First-principles data

Crystal, Symmetry, Theory, Result
Cs9Pd5C5, R-3, r²SCAN, volume 30.4 Å³ per atom
SrThPt4, F-43m, r²SCAN, net magnetic moment 0.00 μB per atom
FeW7Se16, P-6m2, r²SCAN, density 8.29 g/cm³; energy above competing phases 59 meV/atom; cohesive energy 4.72 eV/atom; states at Fermi level 0.10 per eV per atom
BaCaLuHO3, Pnma, r²SCAN, energy above competing phases 57 meV/atom